| compound | case | theory | remark | activation energy of the defect diffusion coefficient, charge +2, 100–400 °C [eV] | log10 of the diffusion pre-exponential factor D0 in cm²/s, charge state +2, 100 to 400 °C |
|---|---|---|---|---|---|
| low-density a-InGaZnO4 containing one V_O, ρ = 5.53 g cm⁻³ | 168-atom supercell, sample 6 | HISS + transition-state theory with r2SCAN prefactors | a learned potential made the glass; not checked against measurements | 1.61 | -1.8 |